First-principles data

Compound & Space group & System & Method & Remark & Substitution energy [eV] \\
\hline
D022 TiAl3 & I4/mmm & Sb substituting for Al (site 1 of 2), 1 in 27 & BEEF-vdW & doubtful: it includes the strain energy of another functional's geometry & 0.76 \\
Ni$_{3}$C & No. 167 & Br$_\text{C}$ defect, 1 in 8 & DFT (LDA) & doubtful: it includes the strain energy of another functional's geometry & 3.34 \\
Ti4MoC4N & R-3m & O substituting for N, 1 in 4 & hybrid DFT (HSE06) & - & -1.54 \\
AgAl & Fd-3m & In substituting for Al, 1 in 16 & rMS-RPBEl & doubtful: it includes the strain energy of another functional's geometry & 0.39 \\